| formula | space group | method | formation energy [eV/atom] | measured |
|---|---|---|---|---|
| FeVO3 | C2/m, no. 12 | r2SCAN | -2.1 | - |
| Rb2SnAs2 | Ibam, no. 72 | HSE06 | -0.5 | - |
| TmN | Fm-3m | PBE | -1.8 | formation enthalpy = -334 kJ/mol (rock salt) |
| URuB | Pnma, no. 62 | r2SCAN | -0.3 | - |
| KLiMg2Bi2 | P4/nmm, no. 129 | HSEsol | -0.6 | - |
| Sm2CrN3 | Immm | PBE | -1.1 | - |
| CeScPaO6 | Imm2 | r2SCAN+U | -3.9 | - |
| CrO2 | Cmcm, no. 63 | r2SCAN+U | -2.0 | CrO2 (P42/mnm): formation enthalpy = -582 kJ/mol, or -2.01 eV/atom (298 K) |
| HfTaCo2 | Fm-3m, no. 225 | PBEsol | -0.2 | - |
| MgCuAs | Pnma | HSEsol | -0.5 | - |
| Li2ZnSiO4 | Pc, no. 7 | r2SCAN | -2.5 | - |
| PbFe2F6 | C2/c, no. 15 | PBE+U | -2.6 | - |